crystal  symmetry  theory  result
Ti(0001) on top of MgS(100)  -  r2SCAN+rVV10  minimum distance across the interface d_min 2.61 angstrom; interface dipole 2.41 eV
Mg2ZrIr2  P41212  r²SCAN  formation energy per atom -0.39 eV per atom
Ba₂ZnN₂(101) on top of V₂O₅(001)  -  r2SCAN+rVV10  work per unit area to separate the interface into two free surfaces 1.35 J/m^2; minimum distance across the interface d_min 2.49 angstrom; interface dipole -5.69 eV
(010)-oriented CdZnOS surface  No. 29  r²SCAN  γ_surf 0.44 J/m^2